Calculated properties

With r²SCAN, we obtain for BaEuF4 in R-3m a volume of 18.0 Å³/atom.
With our DFT code (PBEsol), we obtain for BN: monolayer hexagonal BN with 2 B removed, structure 4461d7 an energy from the start of 4.20 eV.
With r²SCAN, we obtain for Cs₄Li₃F₇ in C2 a depth of the self-trapped hole's level of 4.27 eV and a hole self-trapping energy of 1.73 eV.
With r²SCAN, we obtain for LaTeF in P4/nmm a net magnetic moment of 0.00 μB/atom.
With r²SCAN, we obtain for yttrium oxybromide in Pmmn a density of 4.15 g/cm³, an energy above competing phases of 62 meV/atom and a cohesive energy of 5.93 eV/atom.
Calculations on ZrNi₄Al₈ in I4/mmm with r²SCAN yield a formation energy of -0.61 eV/atom.
With r²SCAN, we obtain for SiAs₂O₇ in P6₃/m a net magnetic moment of 0.00 μB/atom.
Calculations on Cu₆GaAl in Fm3̄m with r²SCAN yield a net magnetic moment of 0.00 μB/atom.
With our DFT code (PBEsol), we obtain for Si: silicon with 1 As, 2 N and 1 H added, in charge state +1, structure cced32 an energy from the start of -0.76 eV.
With r²SCAN+rVV10, we obtain for Na2PbF6 in R-3 a formation energy of -2.53 eV/atom.
Calculations on CaPaRu₂ in Fm3̄m with r²SCAN yield a theoretical band gap of 0.00 eV.
With RPBE, we obtain for the (001) ThRhSbN surface in P4/nmm an adsorption energy of N by RPBE of 0.13 eV.
Calculations on RhTaO4 in I41md with r²SCAN+rVV10 yield a volume of 11.1 Å³/atom.
Calculations on GaSb, doped with 10^17.3 cm⁻³ Zn, grown at 700 °C with anion share 0.5 and 10^−1 bar of hydrogen, annealed at 700 °C with VASP (PBEsol with hybrid band edges) (remark: in holes, at the solubility limit) yield a log10 of the doping limit per cm³ of 20.33.
Calculations on Na3NO4 in P-421c with r²SCAN yield an energy above competing phases of 32 meV/atom.
With HSE06, we obtain for Sr₂SF₂ in P3̄m1 a theoretical least direct gap of 4.64 eV.
Calculations on the (111) surface of RhAuZn2 in P4/mmm with the study of adsorption in HSE06+D4 (starting from r²SCAN's structures) yield an adsorption energy of C by HSE06+D4 of 3.98 eV, an adsorption energy of CH3 by HSE06+D4 of 0.55 eV and an adsorption energy of C less that of CH3 by HSE06+D4 of 3.43 eV.
With TASK, we obtain for double perovskite BYNO a theoretical excess of the least direct gap over the band gap in TASK of 0.00 eV.
With VASP (PBEsol), we obtain for SnSe with 10^19 copper dopant atoms per cubic centimetre, synthesized at 500 °C with the anion share set to 0.5 a log10 of the holes per cm³ of 19.11, an acceptor level of 0.000865 eV, a log10 of the solubility per cm³ of 18.76 and a supersaturation of 0.0377 eV.
With r²SCAN+rVV10, we obtain for the (001) K₂BeO₂ surface in P2₁/c a surface energy of 0.46 J/m2.
Calculations on 900 °C-grown Ge_(1−x)Si_x:Ga (x = 35%, Ga concentration 10^19.5 cm⁻³) with VASP (PBEsol) (remark: in holes, at the solubility limit) yield a log10 of the doping limit per cm³ of 20.81.
Calculations on BaSnI in R3̄m with r²SCAN yield a formation energy of -1.33 eV/atom.
With r²SCAN, we obtain for AcMg₂Pd₂ in I4/mmm a volume of 22.5 Å³/atom.
Calculations on chalcopyrite-type CuPN₂ with DD-r²SCANH with spin-orbit coupling yield a theoretical band gap of 3.60 eV.
Calculations on interstitial H in LaNdThAl6 in P-3m1 with r²SCAN (remark: 4f moments left out) yield a binding energy of one added H atom of -0.14 eV, a volume that one added H atom takes up of 3.7 Å³ and a change of the cell's net moment with one H atom added of 0.00 μB.
Calculations on Ta-doped Ru (101̄2) twin boundary with GGA-PBE yield a work of separation of 5.51 J/m², an embrittling potency of -0.186 eV per solute, a segregation energy of the least bound solute of -0.665 eV and a boundary expansion of 0.530 Å.
With r²SCAN+rVV10, we obtain for GaThTe in P4/nmm a density of 8.72 g/cm³, an energy above competing phases of 164 meV/atom, a cohesive energy of 4.89 eV/atom and a states at Fermi level of 0.47 per eV per atom.
Calculations on La₂PI₂ in P3̄m1 with vdW-DF-cx yield a net magnetic moment of 0.00 μB/atom.
Calculations on CN on the C face of 3C-SiC(111) at +1% strain with VASP (PBE) (remark: counted from the hydrogen-terminated face) yield an added surface stress of -2.64 N/m.
With NEVPT2, we obtain for rock salt magnesium oxide an energy of Ni²⁺'s ³T2 band of 1.16 eV, an energy of Ni²⁺'s ³T1(F) band of 1.97 eV and an energy of Ni²⁺'s ³T1(P) band of 3.51 eV.
Calculations on MoTe₂ with 10^20.32 niobium dopant atoms per cubic centimetre, synthesized at 800 °C with the anion share set to 0.5 with HSE06 with PBEsol spin-orbit shift yield an acceptor level of 0.108 eV.
With HSE06 momentum matrix elements and transition energies, we obtain for the Si–Si complex in GaN a radiative electron capture coefficient of 1.14 10⁻¹³ cm³/s.